{"compound": "Cr4TiCN4", "space_group": "P3m1", "method": "SevenNet-l3i5 (machine-learned potential)", "remark": "without LO-TO splitting", "highest-frequency Γ mode without LO–TO splitting [cm⁻¹]": 813}
{"compound": "trigonal HfWN", "space_group": "P31m", "method": "SevenNet-0 (machine-learned potential)", "remark": "without LO-TO splitting", "highest-frequency Γ mode without LO–TO splitting [cm⁻¹]": 534}